DFT results

| Crystal | Symmetry | Case | Theory | Remark | Result |
|---|---|---|---|---|---|
| amorphous Ga2O3 | - | O atom (neighbours Ga at 1.95 Å (which has 3 O), Ga at 1.97 Å (5 O), Ga at 2.00 Å (4 O), Ga at 2.10 Å (5 O); 2.22 Å from the defect) at an O vacancy (charge 0; the missing O was bonded to 3 Ga; nearest metals Ga at 1.6 Å, Ga at 1.6 Å, Ga at 1.9 Å, Ga at 3.4 Å and Ga at 3.5 Å), 1 eV broadening, energy scale calibrated to ZnO's measured peak | r²SCAN with half a core hole | such values missed their lab check; a learned potential made the glass | photon energy of the 5th of 5 absorption maxima at the oxygen K edge 541.5 eV |
| amorphous multicomponent oxide with In, Ga and Zn cations in a mole ratio of 4:1:1 | - | O atom (bonded to 3 In and 1 Zn at 2.06 to 2.33 Å), defect-free, quenched sample 2 | HSE06 on r²SCAN geometries | such values missed their lab check; a learned potential made the glass | C_Q(¹⁷O) 2.64 MHz |
| LaPdSb | P63/mmc, #194 | r2SCAN structure | r²SCAN + Boltzmann transport with a constant relaxation time | this method missed its lab check on Hall coefficients for a constant mean free path; without dispersion, so weakly bound layers or chains may lie too far apart; its Fermi surface is small, so slight doping could change this greatly; so anisotropic that a polycrystal's value can lie far from the mean | 295 K ordinary Hall coeff. (low field, B along a, − for electrons, + for holes) 227 ×10⁻¹⁰ m³/C; weak-field ordinary Hall constant at 295 K for a c-axis field (positive if hole-like) 253 ×10⁻¹⁰ m³/C; ordinary ⟨R_H⟩ (295 K, B → 0, orientation average) 236 ×10⁻¹⁰ m³/C |
| ScZn12 | I4/mmm, #139 | r2SCAN structure | LAK | - | Fermi velocity averaged over the Fermi surface 10.6 ×10⁵ m/s |
| gas-phase reaction Rh(C5Me5)(chd) + NH3 → Rh(NH2)(chd) + C5Me5H | - | chd: 1,3-cyclohexadiene | transition-state theory on PBE0-D3(BJ) | not checked against measurements; the saddle lies below the separated products; the barrier from the reactants' complex may be much higher | log10(k_obs/s⁻¹) under pseudo-first-order conditions, 100 Pa co-reactant, 200 °C -18.0; log10(k_obs/s⁻¹) under pseudo-first-order conditions, 100 Pa co-reactant, 300 °C -14.5; log10(k_obs/s⁻¹) under pseudo-first-order conditions, 100 Pa co-reactant, 400 °C -12.1 |
| amorphous Al2O3 surface bearing 7.2 OH groups per nm² | - | reaction [C6H4N3]* + MoO2Cl2 → Cl* + [C6H4N3]MoO2Cl at a full inhibitor layer of benzotriazole (bound by benzotriazole + OH* → C6H4N3* + H2O; 3.6 per nm²), 1.11 nm² cell, gas at 10 Pa | transition-state theory on r²SCAN+rVV10 | not checked against measurements; from a constrained structure, not a true saddle; one patch of a glass that a learned potential made; the slab has a lower form; the top may be a constrained point on the way into the layer; with estimated vibrations | log10 of the net rate per site in s⁻¹ at 250 °C, for this reaction in the absence of competing ones -16.5; log10 of the net rate per site in s⁻¹ at 400 °C, for this reaction in the absence of competing ones -13.1; log10 of the net rate per site in s⁻¹ at 550 °C, for this reaction in the absence of competing ones -10.9 |
| Br⁻ + CF2I⁺ ion-pair channel of gas-phase CF2BrI under electron impact | - | - | r²SCAN-D4//ωB97X-D3(BJ) | not checked against measurements | 0 K thermochemical threshold energy 7.42 eV |
| CH3NH2(ads) → CH2NH2(ads) + H(ads) on the Ru(10-15) surface | - | - | RPBE//rev-vdW-DF2 | not checked against measurements | ΔE_rxn (species adsorbed separately) -0.27 eV |
| diamond cubic elemental silicon | - | Sn_{Si}-N_{i} complex, in its lowest form at each charge | HSE06 | - | relaxation volume of the defect with charge 0 16.2 Å³; lowest (most negative or least positive) strain derivative of the formation energy among defect orientations, (001) biaxial tension, q = 0 -213 meV/%; upper bound over defect orientations of the formation energy change per unit tensile biaxial strain in the (001) plane, defect charge 0 51 meV/%; rate of change of the formation energy with uniaxial-stress tensile strain along [110], q = 0, lowest value over orientations -106 meV/%; strain sensitivity of the defect formation energy under [110] uniaxial tensile stress, signed maximum over orientations (q = 0) 92 meV/% |
| Ru(C6H6)(chd) adsorbed on Ru/Si-terminated CsCl-type RuSi(110) | - | chd: 1,3-cyclohexadiene | rev-vdW-DF2 | - | vibrational zero-point energy change accompanying adsorption -0.02 eV; Bader charge on the adsorbate (net) 0.10 e; adsorption-induced work function shift Δφ for a surface area of 1.7 nm² per adsorbate -0.92 eV; harmonic ν_max of the adsorbate 3113 cm-1 |
| amorphous In2O3 | - | In atom (bonded to 6 O at 2.03 to 2.59 Å), defect-free, quenched sample 4 | HSE06 on r²SCAN geometries | such values missed their lab check, which had only other elements; a learned potential made the glass | ¹¹⁵In nuclear quadrupole coupling constant (C_Q) -283 MHz |
| reaction Ni(dmap)2(g) + 2 SiH4(g) → NiSi2(s) + 2 CH3N(CH3)CH2C(CH3)O(g) + 5 H2(g) | - | dmap: 1-dimethylamino-2-propoxide | ωB97M(2) with measured sublimation enthalpies and rev-vdW-DF2's formation energy of the solid | the same calculation in ωB97M-V missed its lab check | reaction enthalpy at 298 K 0.22 eV |
| CCHCHC adsorbed on Mo(110) | - | - | optB88-vdW//rev-vdW-DF2 | the same calculation in rev-vdW-DF2 missed its lab check | formation energy with CH4(g) and H2(g) as reference states 3.06 eV |
| hcp ruthenium(0001) / CsCl-structured ScAl(110) | - | listed from the bottom up, matched at 10:4 surface cells, strained by up to 0.9%, each crystal's close-packed rows turned from the last one's by 6° | LAK + Landauer transport | the same calculation in r2SCAN missed its lab check on sharp joins of pure metals; an idealized interface | resistance–area product (RA) 2.88 fΩ m²; mean electron reflectivity seen from the lower Ru 86.8 %; mean electron reflection probability, upper ScAl side 41.0 %; ballistic Landauer conductance per unit area 0.2219 ×10¹⁵ S/m² |
| ZrCpCl adsorbed on Si-terminated ZrSi2(021) (axes c < a < b) | - | - | r²SCAN+rVV10//rev-vdW-DF2 | the same calculation in rev-vdW-DF2 missed its lab check | formation energy ΔE_f with respect to solid zirconium and gaseous CH4, HCl and H2 1.64 eV |
| alpha-quartz SiO2 | P3221 | Au on Si's site, charge +1, spin 1, about C1 symmetry, nucleus: O with 2 Si at 1.59 to 1.63 Å, 4.06 Å from the atom with the most spin | DD-PBE0 on HSE06 geometries | - | a_iso(¹⁷O) -2.72 MHz; anisotropic ¹⁷O hyperfine coupling constant b (A∥ = a + 2b) -4.39 MHz; C_Q(¹⁷O) -4.85 MHz; net unpaired spin inside the atomic Voronoi polyhedron 0.044 electrons |
| loss of one Cl atom from adsorbed SiBr3Cl to the surface, forming SiBr3* and Cl*, on Si-terminated TiSi2 (C54) (111) | - | - | rev-vdW-DF2 | - | d_TS(Cl-Si), breaking bond 2.23 Å; ν_imag of the transition state (magnitude, slab frozen) 65 cm-1; transition-state net Bader charge of the adsorbate -0.36 e; zero-point energy correction to the forward activation energy -0.03 eV |
| C6H6 adlayer on the Mo/N-terminated β-Mo2N(001) surface | - | 1.62 nm² cell | r²SCAN+rVV10//rev-vdW-DF2 | not checked against measurements; at best metastable in rev-vdW-DF2; a forced packing, past saturation | ΔE_ads per adsorbate (mean, 3.1 nm^-2, negative = exothermic) -1.62 eV; ΔE_ads per adsorbate (mean, 3.7 nm^-2, negative = exothermic) -0.48 eV |
| an adlayer of atomic O on Ni(111) | - | 0.85 nm² cell | r²SCAN+rVV10//rev-vdW-DF2 | not checked against measurements; a forced packing, past saturation | average formation energy per adsorbate at a coverage of 18.9 nm⁻², relative to gas-phase O2 -1.25 eV |
| amorphous InGaO_x (In/Ga = 1/5) | - | O atom (bonded to 3 Ga; 3.50 Å from the defect) at an O vacancy holding two H (charge +2; as one H on metal and a hydroxyl; the missing O was bonded to 1 In and 3 Ga; nearest metals Ga at 1.9 Å, Ga at 2.2 Å, Ga at 2.3 Å, In at 2.5 Å and Ga at 3.6 Å) | r²SCAN | such values missed their lab check; a learned potential made the glass | C_Q(¹⁷O) 4.07 MHz; quadrupolar asymmetry parameter η_Q 0.31 |
| double-layer ZrSe2 with a 180° interlayer rotation and atomic planes stacked AbC CbA from bottom to top | - | at +4% biaxial strain, sites lettered from the bottom, anions in capitals | HSE06-D3(BJ) on r²SCAN+rVV10 geometries | not checked against measurements; sensitive to the layer spacing, which this method didn't relax | energy referenced to the AbC AcB stacking order 120.58 meV per unit cell |
| amorphous In-Ga-Zn oxide (In:Ga:Zn = 3:1:2) | - | In atom (bonded to 6 O; 2.77 Å from the defect) at interstitial H (charge -1; as a hydroxyl; nearest metals In at 2.7 Å, In at 2.8 Å, In at 2.8 Å, Ga at 2.9 Å and Zn at 3.3 Å) | LAK on r²SCAN geometries | such values missed their lab check, which had only other elements; a learned potential made the glass; it may ionize in a larger cell; metals trap two of the electrons, and in HSE06 such forms are almost never as stable as charge +1 | ¹¹⁵In nuclear quadrupole coupling constant (C_Q) 158 MHz |
| pristine Cu2O(111) | - | ordered monolayer of the alcohol C8H18O (R-OH → RO* + H*, R = octyl, H* on a surface anion), 4.84 molecules per nm², 3 per cell | BEEF-vdW on rev-vdW-DF2 geometries | not checked against measurements; a non-stoichiometric surface may be more stable; not every molecule is bonded to the surface; protons moved, so the layer isn't quite the equation's product; includes a rearrangement of the surface | average reaction energy per adsorbate (uncoated surface and gas as reference, negative = favourable) -1.29 eV |
| amorphous Si3N4 with 4.3 NH2 and 4.3 NH per nm² | - | (cyclopentadienyl)tris(dimethylamido)hafnium adsorbed on a full inhibitor layer of acetic acid (bound by AcOH + NH2* → C2H3O2* + NH3; 4.3 per nm²), 1.16 nm² cell | r²SCAN+rVV10 | not checked against measurements; one patch of a glass that a learned potential made; the slab has a lower form | molecular ΔE_ads (negative for binding) -0.88 eV |